compound & space group & system & functional & remark & result \\
\hline
Cu2CdSiSe2S2 & C2 & missing S atom (V_S) & DD-RSH-CAM & - & transition level above valence band (+2/0) 0.62 eV; transition level below conduction band (+2/0) 1.79 eV; transition level above valence band (0/-1) 2.27 eV; transition level below conduction band (0/-1) 0.14 eV \\
Sr3ScP3 & P2_1/c & substitutional S on the P site (S_P), site 4e at 0.38 0.08 0.66 & r2SCAN+rVV10 with HSE06 band edges & further charges may be stable & transition level above valence band (+1/0) 1.99 eV; transition level below conduction band (+1/0) 0.36 eV \\
Ca4GeP4 & P4_2/nmc & substitutional Cr on the Ge site (Cr_Ge) & r2SCAN with HSE06 band edges & further charges may be stable & transition level above valence band (+1/0) 0.38 eV; transition level below conduction band (+1/0) 0.43 eV \\
Ca5Ga6O14 & Cmc2_1 & H interstitial defect (H_i) & DD-RSH-CAM & - & transition level above valence band (+1/-1) 5.74 eV; transition level below conduction band (+1/-1) 1.06 eV \\
Zn2GeSiN4 & I-4 & Zn vacancy, site 2c at 0 0.5 0.25 & HSE06 & - & transition level above valence band (-1/-2) 1.63 eV; transition level below conduction band (-1/-2) 2.37 eV \\
dehydroxylated pyrophyllite (Al2Si4O11) & - & substitutional P on the Si site (P_Si), site 2i at 0.23 0.51 0.7 & HSE06 & - & transition level above valence band (+1/-1) 4.59 eV; transition level below conduction band (+1/-1) 1.53 eV \\
Mg2TeSe & Cm & substitutional F on the Te site (F_Te), site 2a at 0.43 0 0.8 & DD-RSH-CAM & - & transition level above valence band (+1/0) 2.95 eV; transition level below conduction band (+1/0) 0.80 eV; transition level above valence band (0/-1) 2.96 eV; transition level below conduction band (0/-1) 0.79 eV \\
anti-CdCl2-type Cs2O & R-3m & interstitial O & HSE06 & further charges may be stable & transition level above valence band (0/-2) 1.80 eV; transition level below conduction band (0/-2) 0.47 eV \\
Mg2Si2As3P & C2 & missing Si atom (V_Si) & r2SCAN with HSE06 band edges & further charges may be stable & transition level above valence band (-2/-3) 1.80 eV; transition level below conduction band (-2/-3) 0.04 eV \\
BaY2Te4 & Pnma & substitutional K on the Ba site (K_Ba) & HSE06 & - & transition level above valence band (0/-1) 0.03 eV; transition level below conduction band (0/-1) 1.38 eV \\
InAl3N4 & Cm & Al vacancy, site 2a at 0.75 0 0.09 & HSE06 & further charges may be stable & transition level above valence band (-1/-2) 1.72 eV; transition level below conduction band (-1/-2) 1.78 eV; transition level above valence band (-2/-3) 2.23 eV; transition level below conduction band (-2/-3) 1.28 eV \\
La3CuSnSe7 & P6_3 & Cu on the La site (Cu_La) & r2SCAN+rVV10 with HSE06 band edges & further charges may be stable & transition level above valence band (-1/-2) 0.78 eV; transition level below conduction band (-1/-2) 1.40 eV \\
MgF2 & Pbcn & missing F atom (V_F) & HSE06 & - & transition level above valence band (+1/0) 7.25 eV; transition level below conduction band (+1/0) 2.41 eV; transition level above valence band (0/-1) 8.39 eV; transition level below conduction band (0/-1) 1.27 eV \\
Bi2ScGaO6 & P2_1/c & missing O atom (V_O), site 4e at 0.15 0.19 0.45 & DD-RSH-CAM & further charges may be stable & transition level above valence band (+2/-2) 2.94 eV; transition level below conduction band (+2/-2) 1.41 eV \\
HfSiO4 & I4_1/amd & defect pair of substitutional N on the O site and Si on the Hf site (N_O–Si_Hf) & PBE0 & N_O–Si_Hf(+4) may not be converged & transition level above valence band (+4/+3) 1.15 eV \\
monoclinic Ga2O3 & - & substitutional C on the O site (C_O) & HSE06 & - & transition level above valence band (+4/0) 2.30 eV; transition level below conduction band (+4/0) 1.89 eV; transition level above valence band (0/-1) 3.69 eV; transition level below conduction band (0/-1) 0.49 eV; transition level above valence band (-1/-2) 3.96 eV; transition level below conduction band (-1/-2) 0.22 eV \\